BiAs3Se6 (space group P21/m) by HSE06 -> minimum distance from Bi to its nearest neighbors 2.749 angstrom, longest Bi–neighbour distance in the first coordination sphere 3.829 angstrom
RuBi2O6 (space group C2/m) by r²SCAN -> minimum distance from Bi to its nearest neighbors 2.295 angstrom, longest Bi–neighbour distance in the first coordination sphere 2.672 angstrom
LaBiO4 (space group C2/c) by HSE06 -> minimum distance from Bi to its nearest neighbors 2.018 angstrom, longest Bi–neighbour distance in the first coordination sphere 2.341 angstrom
Rb2LaBiS4 (space group P2/m) by HSE06 -> minimum distance from Bi to its nearest neighbors 2.853 angstrom, longest Bi–neighbour distance in the first coordination sphere 2.869 angstrom